Simulation summary

We ran DFT (r2SCAN) on Rb₈AuIn₁₁ (space group P6₃/m) and found that its density is 4.40 g/cm3, its energy above the convex hull of competing phases is 0 meV atom⁻¹ and its cohesion energy is 2.07 eV per atom.
When CaCuOI₂ (space group P3̄m1) is calculated with the Bethe-Salpeter equation for an X-ray absorption spectrum (on r2SCAN's bands), the BSE absorption cross-section at the first O K-edge peak is 5.36 Mb.
We ran r2SCAN+rVV10 on the ThCu₅Sn (103) surface (space group Pnma) and found that its surface formation energy is 1.7 J m-2.
When garnet Li₃La₃Te₂O₁₂ is calculated with hybrid DFT (HSE06), the net magnetic moment μ is 0.0 μB per atom.
When the RbBa₂GeO₄F (101) surface (space group I4/mcm) is calculated with DFT (r2SCAN) (remark: may be polar), the surface formation energy is 0.8 J m-2.
We ran DFT (r2SCAN) on the YMg₄Al₇C₈ (0001) surface (space group P3m1) and found that its surface formation energy is 1.4 J m-2.
We ran DFT (r2SCAN) on ScSbO₃ (space group Pnma) and found that its incompressibility is 139 GPa.
We ran r2SCAN+rVV10 on ZrRuTe (space group F4̄3m) and found that its net magnetic moment μ is 0.0 μB per atom.
When the NaAl₄W₃Re₄O₂₇ (101̄) surface (space group P2₁) is calculated with DFT (r2SCAN), the surface formation energy is 1.1 J m-2.
When SrO₂ (space group Immm) is calculated with DFT (r2SCAN), the density is 4.36 g/cm3, the energy above the convex hull of competing phases is 23 meV atom⁻¹ and the cohesion energy is 4.57 eV per atom. As measured, SrO2 (tetragonal, I4/mmm) has a density of 4.71 g/cm³ (X-ray density).
When NbBO4 (space group I41/amd) is calculated with r2SCAN+rVV10, the ΔEf is -2.9 eV per atom.
We ran DFT (r2SCAN) on the (100) surface of Sn3Te2Se (space group Pnma) and found that its VBM depth below vacuum is 4.5 eV.
When RbAgH3 (space group I4/mmm) is calculated with r2SCAN+rVV10, the incompressibility is 19 GPa.
We ran DFT (r2SCAN) on Zr₄BeB₇ (space group P6/mmm) and found that its density is 5.86 g/cm3, its energy above the convex hull of competing phases is 7 meV atom⁻¹, its cohesion energy is 6.79 eV per atom and its DOS at EF is 0.18 per eV per atom.
We ran r2SCAN+U on Ni(BrO₃)₂ (space group P2₁/c) and found that its incompressibility is 28 GPa.
When Cu3Sn4 (space group R-3m) is calculated with DFT (r2SCAN), the ΔEf is 0.1 eV per atom.
When Y5Mg2In15Sn2N24 (space group P3) is calculated with DFT (r2SCAN), the atomic volume is 15 Å3/atom.
We ran DFT (r2SCAN) on YGe₃ (space group Cmmm) and found that its spectral bandwidth of optical hyperbolicity is 0.00 eV, its chroma C* is 5, its CIE 1976 lightness (L*) is 83, its a* is 0.00, its color coordinate b* is 5 and its plasma energy (minimum over polarisation directions) is 2.54 eV.
We ran Boltzmann equation in the hybrid HSE06 on SrNi7Al6O18 (space group P-1) (temperature: 300) (remark: without scattering by spins) and found that its average κL at 300 K (HSE06, BTE) is 3.78 W/mK, its lowest principal lattice thermal conductivity (LTC) at 300 K from an HSE06 phonon BTE calculation is 3.27 W/mK and its highest-to-lowest directional ratio of lattice thermal conductivity κl at 300 K obtained by solving the BTE with HSE06 is 1.44.
When Rb₄O (space group I4/mmm) is calculated with r2SCAN+rVV10, the ΔEf is -0.6 eV per atom.
We ran DFT (r2SCAN) on ZnPbP8 (space group P4/nmm) (temperature: 300) and found that its κph ∥ c (300 K, BTE, r2SCAN) is 2.23 W/mK.
When the (0001) surface of AlSi2ON3 (space group P63/m) is calculated with DFT (r2SCAN), the surface formation energy is 2.4 J m-2.
When the 2H-SiC (101̄0) surface (space group P6₃mc) is calculated with DFT (r2SCAN), the VBM depth below vacuum is 5.8 eV. When SiC (phase not stated) is measured, the ionisation energy is 6.5 eV (approximate value).
When ZrMoGe (space group Cmce) is calculated with DFT (r2SCAN), the ρ(300 K) for 8 nm × 8 nm wire from r2SCAN is 69.4 micro-ohm cm.